Computed values

compound & symmetry & theory & result \\
\hline
epsilon1-Cu3Ge & - & r2SCAN & reflectance (450 nm) 59 %; reflectance (550 nm) 52 %; reflectance (633 nm) 50 %; reflectance (650 nm) 49 % \\
Cu2NiTi3S8 & R-3m, rhombohedral & r2SCAN & log moment slope with log volume 0.48; hydrostatic bulk modulus 96.9 GPa \\